Computed values

## ordered LiGa0.5Al0.5O2 (R-3m, no. 166)
a calculation of effective masses (r²SCAN on HSE06's structure, without spin-orbit coupling) results
distance from the electrons' edge to the other spin's: 0.00 eV
electrons' distance to the next band at their edge: 2.01 eV
holes' least distance to the next band, among the states near their edge: 0.00 eV
hole mass in the lightest direction: 2.29 mₑ
hole mass in the heaviest direction: 2.41 mₑ
distance from the holes' edge to the other spin's: 0.00 eV

## ZrRuTe (Pnma), (101) surface
r2SCAN meta-GGA results
work function: 3.66 eV

## SrTh5Sb3 (I4/mmm)
r²SCAN+rVV10 results
volume: 31.2 Å³ per atom

## (01-15)-oriented Lu2Mg2Si2Te surface (R-3m, no. 166)
r²SCAN+rVV10 results
surface energy: 0.82 J/m²